Crystal & Symmetry & System & Method & Remark & Result \\
\hline
argutite (germanium dioxide) & - & substitutional Ga impurity at the Ge site paired with a substitutional Si impurity at the Ge site, charge 0, spin 1/2, about Cs symmetry, nucleus: Ge with 6 O at 1.83 to 2.05 Å, 2.05 Å from the atom with the most spin & r2SCAN on HSE06 geometries & - & e²qQ/h of ⁷³Ge -19.1 MHz; ∫(ρ↑ − ρ↓) dV over the atom's Voronoi cell -0.007 electrons \\
bixbyite yttrium oxide & - & substitutional Ge impurity at the Y site paired with a substitutional Zr impurity at the Y site, charge +1, spin 1/2, on the Y site with 6 O at a mean 2.28 Å and the Y site with 6 O at a mean 2.28 Å, about C1 symmetry, nucleus: Ge with 3 O at 1.84 to 1.90 Å, part of the defect and with the most spin & DD-PBE0 on HSE06 geometries & this charge is never the stable one & e²qQ/h of ⁷³Ge -18.5 MHz; ∫(ρ↑ − ρ↓) dV over the atom's Voronoi cell 0.482 electrons \\
monoclinic zirconia & P2$_1$/c, No. 14 & substitutional Ge impurity at the Zr site paired with a substitutional Sc impurity at the Zr site, charge 0, spin 1/2, about C1 symmetry, nucleus: Ge with 6 O at 1.86 to 2.02 Å, part of the defect, 1.86 Å from the atom with the most spin & hybrid DFT (HSE06) & a lower, rearranged state exists & e²qQ/h of ⁷³Ge 6.46 MHz; electric field gradient asymmetry parameter 0.54; ∫(ρ↑ − ρ↓) dV over the atom's Voronoi cell -0.006 electrons; site-projected net spin of s character (PAW sphere) -0.003 electrons; site-projected net spin of p character (PAW sphere) -0.006 electrons \\